Calculated properties

N(CH₃)₂ adsorbed on the Si-terminated NiSi₂(111) surface
functional: rev-vdW-DF2
q_ads (Bader): -0.71 e
change in work function due to adsorption of one adsorbate per 1.15 nm²: -0.39 eV
maximum harmonic vibrational wavenumber of the adsorbate: 2986 1/cm

the reaction RhCl(PF3)2(g) + O2(g) → Rh(s) + 2 POF3(g) + 1/2 Cl2(g)
functional: CCSD(T) with measured sublimation enthalpies
ΔH_298K for the reaction: -5.59 eV

gaseous WOCl, 10 Pa in 100 Pa of N2
functional: unimolecular rate theory on PBE0-D3(BJ)
remark: the same calculation in ωB97M-V missed its lab check on main-group rates; spin-orbit coupling is treated only roughly; a ground state's spin is unsure
log10 of the upper-bound overall first-order rate of one-step unimolecular decomposition in s⁻¹ at 100 °C: -54.4
log10 of the upper-bound overall first-order rate of one-step unimolecular decomposition in s⁻¹ at 200 °C: -40.9
log10 of the upper-bound overall first-order rate of one-step unimolecular decomposition in s⁻¹ at 300 °C: -32.1
log10 of the upper-bound overall first-order rate of one-step unimolecular decomposition in s⁻¹ at 400 °C: -26.0

scandium trialuminide (Pm3̄m), molybdenum on a scandium site at a coherent twin boundary (CTB) on (111), a mirror twin, relative to its site in the bulk
functional: r2SCAN (VASP)
remark: not checked against measurements; the reference site may not be converged
E_site at d = 0.0 Å from the fault center (next to 12 Al): 0.023 eV
E_site at d = 2.3 Å from the fault center (next to 12 Al): -0.107 eV
E_site at d = 4.7 Å from the fault center (next to 12 Al): 0.073 eV

hydroxylated monoclinic ZrO₂(1̄11) facet bearing 4.5 bridging OH groups per square nanometer, HfI4 adsorbed, 1.33 nm² cell
functional: r2SCAN+rVV10
remark: includes a rearrangement of the surface
change in the cell's dipole moment on adsorption (positive if its positive end points outward): -1.03 e Å
shift in the adsorption energy due to zero-point vibrations: 0.00 eV
harmonic adsorption entropy at 250 °C and 1 bar: -193 J/(mol K)

monoclinic (P21/c) HfO₂ with Gd on 3.12% of cation sites and F on 1.56% of anion sites, stress-free, one quasi-random Hf31GdO63F cell
functional: hybrid DFT (HSE06)
remark: not checked against measurements; 4f levels left out
calculated bandgap energy (counting any defect levels): 5.75 eV

gallium silicate model compound Si(OH)₃-OGa(OH)₂(H₂O) undergoing Si–O cleavage by HF combined with H₃O⁺ in aqueous medium, 3 further explicit waters, etchant at 1 mol/L, its parts already together, associative path
functional: ωB97M-V/C-PCM//B3LYP-D4
remark: this method missed its lab check; in ωB97M-V/SMD it lies below a neighboring minimum, so is no barrier from that side; includes the metal's uptake of water; the metal may hold too few waters; forms with a further bridge, which can be much lower, were left out
free energy of the H-transfer transition state TS4 relative to the isolated reactants at 25 °C: -2.4 kJ/mol

gas-phase dissociative ionization e⁻ + ZrCl3(OiPr) → ZrCl3 + OiPr⁺ (rearranged) + 2 e⁻
functional: ωB97M-V//ωB97X-D3(BJ)
remark: not checked against measurements
thermochemical threshold at 0 K: 10.62 eV

intermediate in the aqueous cleavage of the Si-O bond of Si(OH)3-OH by HF, no further explicit waters, etchant at 1 mol/L, associative path; at this point: adduct
functional: B3LYP-D4/C-PCM
internuclear distance of the scissile Si–O bond to the leaving group: 2.011 Å
Si–F bond distance (new bond): 1.681 Å
angle subtended at the central atom by the added group and the leaving group: 178 degrees

loss of one I atom from adsorbed SiClI₂ to the surface, forming SiClI* and I*, on Si-terminated NbSi₂(101̄2)
functional: RPBE//rev-vdW-DF2
barrier height from the adsorbed reactant to the transition state: 0.10 eV

dissociation step *CNH → *NH + *C on the (111) facet of Ir
functional: harmonic transition-state theory on optB88-vdW//rev-vdW-DF2
remark: the same calculation in rev-vdW-DF2 missed its lab check on barriers
log10 of the forward rate coefficient in s⁻¹ at 200 °C: -9.5
log10 of the forward rate coefficient in s⁻¹ at 300 °C: -6.0
log10 of the forward rate coefficient in s⁻¹ at 400 °C: -3.4
lg(k_rev/s⁻¹) at 300 °C, site-normalised, unit coverages: -5.0

gaseous InHCl⁻, singlet, anion of: chlorohydridoindium
functional: ωB97X-D3(BJ)
zero-point energy correction: 0.124 eV

indium zinc oxide (amorphous, 1 In per 2 Zn), In atom (bonded to 5 O; 3.73 Å from the defect) at an O vacancy (charge +2; the missing O was bonded to 1 In and 3 Zn; nearest metals Zn at 2.0 Å, Zn at 2.2 Å, In at 2.4 Å, Zn at 2.7 Å and Zn at 3.3 Å)
functional: LAK on r2SCAN geometries
remark: such values missed their lab check, which had only other elements; a learned potential made the glass; includes a lasting rearrangement of the glass
nuclear quadrupole interaction constant C_Q(¹¹⁵In): -216 MHz

gas-phase formation of MoClF₄ and HF from MoF₅ and HCl by protonolysis
functional: r2SCAN-D4//ωB97X-D3(BJ)
remark: the same calculation in ωB97M-V missed its lab check on transition metals' reaction enthalpies
H(products) − H(reactants) at 298 K: -0.3 kJ/mol

amorphous MoO3 with 4.1 OH per nm² (a model of molybdenum's native oxide), carrying the product of O-H* + MoO2Cl2 → O-MoO2Cl* + HCl, reaction MoO2Cl* + H2 → MoHO2* + HCl, 1.46 nm² cell
functional: ωB97M-V//r2SCAN+rVV10
remark: not checked against measurements; an approximate top, which may be no true saddle; one patch of a glass that a learned potential made; the precursor's own reaction is doubtful
energy of the transition state with respect to the separated reactants: 1.30 eV

amorphous mixed oxide of indium, gallium and zinc in the atomic proportions 3:2:1, O atom (of a hydroxyl; neighbours Ga at 2.15 Å (which has 6 O), In at 2.26 Å (5 O), In at 2.40 Å (5 O); H at 0.998 Å; 1.0 Å from the defect) at interstitial H (charge -1; as a hydroxyl; nearest metals Ga at 2.4 Å, Zn at 2.6 Å, In at 2.7 Å, Ga at 2.8 Å and In at 2.9 Å)
functional: DFT (r2SCAN)
remark: such values missed their lab check; a learned potential made the glass; it may ionize in a larger cell; metals trap two of the electrons, and in HSE06 such forms are almost never as stable as charge +1
C_Q(¹⁷O): -4.43 MHz
quadrupole asymmetry parameter η: 0.65